Calculated properties

Q: What does r²SCAN give for V2MoCrN4 [No. 187] (at the lattice parameters of Ta2MoCrN4)?
A: The nearest-neighbor distance averaged over all atoms is 2.150 Å and the average distance from the V site to its 6 nearest neighbors is 2.178 Å.

Task: estimate the HSE result for Al<sub>5</sub>NPAs<sub>3</sub> [Imm2] (on the lattice of Ga5NPAs3).
Answer: nearest-neighbor distance averaged over all atoms 2.307 Å and average distance from the Al site to its first coordination shell 2.328 Å

Q: What does r²SCAN give for Al<sub>3</sub>Bi<sub>2</sub>P<sub>3</sub>S<sub>3</sub> [Pmm2] (on the lattice of In2Al3P3S3)?
A: The nearest-neighbor distance averaged over all atoms is 2.367 Å and the average distance from the Bi site to its 4 nearest neighbors is 2.692 Å.

Q: What does HSE give for LiZrIrSi [F-43m] (on the lattice of LiTiIrSi)?
A: The nearest-neighbor distance averaged over all atoms is 2.568 Å and the average distance from the Zr site to its 8 nearest neighbors is 2.568 Å.

Task: estimate the HSE result for CsInS2 [R-3m] (on the lattice of CsScS2).
Answer: nearest-neighbor distance averaged over all atoms 2.835 Å and average distance from the In site to its 6 nearest neighbors 2.647 Å

Task: estimate the r²SCAN result for Al<sub>3</sub>CuAs<sub>2</sub>S<sub>2</sub> [P-4m2] (on the lattice of CuAl3As2Se2).
Answer: nearest-neighbor distance averaged over all atoms 2.418 Å and average distance from the S site to its 4 nearest neighbors 2.390 Å

Q: What does r²SCAN give for Cu<sub>3</sub>Nb [I4/mmm] (on the lattice of NbPd3)?
A: The nearest-neighbor distance averaged over all atoms is 2.760 Å and the average distance from the Cu site to its 12 nearest neighbors is 2.787 Å.

Q: What does r²SCAN give for Al<sub>2</sub>CrHf<sub>3</sub>C<sub>2</sub> [P3m1] (on the lattice of Ti3CrAl2C2)?
A: The nearest-neighbor distance averaged over all atoms is 2.246 Å and the average distance from the Hf site to its 3 nearest neighbors is 2.166 Å.

Q: What does r²SCAN give for InCd<sub>2</sub>Ag<sub>3</sub>Ba<sub>3</sub>Ge<sub>6</sub> [F222] (+2.25% shear strain between [010] and [100])?
A: The nearest-neighbor distance averaged over all atoms is 2.822 Å, the shortest In nearest-neighbour distance is 2.772 Å and the maximum first-shell bond length around indium is 2.806 Å.

Task: estimate the r²SCAN result for GaRhSc [Pnma] (on the lattice of ScRhSi).
Answer: nearest-neighbor distance averaged over all atoms 2.549 Å and average distance from the Ga site to its 4 nearest neighbors 2.451 Å

Task: estimate the HSE result for AlNaS<sub>2</sub> [R3m] (on the lattice of AgAlS2).
Answer: nearest-neighbor distance averaged over all atoms 2.435 Å and average distance from the Na site to its 4 nearest neighbors 2.646 Å

Task: estimate the r²SCAN result for NiBa<sub>4</sub>AsO<sub>8</sub> [Cmmm] (on the lattice of Ba4NiSbO8).
Answer: nearest-neighbor distance averaged over all atoms 2.141 Å and average distance from the As site to its 6 nearest neighbors 1.893 Å

Q: What does r²SCAN give for InLi<sub>6</sub>Ba<sub>2</sub> [P-3m1] (+3% uniaxial strain along [0001], other dimensions held) (remark: doubtful: the k-mesh, or the interpolation on it, may be too coarse)?
A: The nearest-neighbor distance averaged over all atoms is 3.186 Å and the shortest Li nearest-neighbour distance is 3.061 Å.

Q: What does r2SCAN+rVV10 give for TiZrSSe<sub>3</sub> [Pm] (+1.5% uniaxial strain along [001], other dimensions held)?
A: The nearest-neighbor distance averaged over all atoms is 2.537 Å, the shortest S nearest-neighbour distance is 2.451 Å and the maximum first-shell bond length around sulfur is 2.556 Å.

Task: estimate the r²SCAN result for La4SiSbSe2 [Imma] (on the lattice of La4SiSbTe2).
Answer: nearest-neighbor distance averaged over all atoms 3.213 Å and average distance from the Se site to its 6 nearest neighbors 3.216 Å

Task: estimate the HSE06+D3 result for HgBrI [Cmc21] (at 2 GPa) (remark: doubtful: two programs disagree under rev-vdW-DF2).
Answer: nearest-neighbor distance averaged over all atoms 2.548 Å

Task: estimate the GGA-PBEsol result for CoPdNi3 [Imm2] (+2.4% uniaxial strain along [001], other dimensions held).
Answer: nearest-neighbor distance averaged over all atoms 2.461 Å, shortest Co nearest-neighbour distance 2.425 Å and maximum first-shell bond length around cobalt 2.857 Å

Task: estimate the r²SCAN result for HgSnPb<sub>2</sub>S<sub>4</sub> [P2/m] (on the lattice of Pb2SnHgSe4).
Answer: nearest-neighbor distance averaged over all atoms 2.968 Å and average distance from the S site to its 6 nearest neighbors 3.016 Å

Q: What does GGA-PBEsol give for Rb2CsNbO4 [I-42m] (+4.5% shear strain between [001] and [100])?
A: The nearest-neighbor distance averaged over all atoms is 2.214 Å, the shortest Cs nearest-neighbour distance is 3.006 Å and the maximum first-shell bond length around cesium is 3.006 Å.

Task: estimate the r²SCAN result for Pt<sub>2</sub>Mg<sub>2</sub>Si<sub>3</sub> [C2/m] (on the lattice of Mg2Ni2Si3).
Answer: nearest-neighbor distance averaged over all atoms 2.421 Å and average distance from the Pt site to its 10 nearest neighbors 2.562 Å

Task: estimate the r2SCAN+rVV10 result for MnSn<sub>2</sub>Te<sub>4</sub> [R-3m] (on the lattice of Ge2MnTe4).
Answer: nearest-neighbor distance averaged over all atoms 2.831 Å and average distance from the Sn site to its 3 nearest neighbors 2.875 Å

Q: What does r²SCAN give for Sn<sub>2</sub>Pb<sub>2</sub>AsSb<sub>3</sub> [C2] (on the lattice of Cd2Sn2AsSb3)?
A: The nearest-neighbor distance averaged over all atoms is 2.803 Å and the average distance from the Pb site to its 4 nearest neighbors is 3.144 Å.

Q: What does HSE give for Zn<sub>3</sub>Cd<sub>2</sub>S<sub>3</sub>Te<sub>2</sub> [R3m] (on the lattice of Mg2Zn3S3Te2)?
A: The nearest-neighbor distance averaged over all atoms is 2.434 Å and the average distance from the Cd site to its first coordination shell is 2.518 Å.

Q: What does r2SCAN+D3(BJ) give for MoW<sub>2</sub>S<sub>4</sub>Te<sub>2</sub> [Cm] (+2% uniaxial strain along [010], other dimensions held)?
A: The nearest-neighbor distance averaged over all atoms is 2.473 Å, the shortest Te nearest-neighbour distance is 2.698 Å and the maximum first-shell bond length around tellurium is 2.718 Å.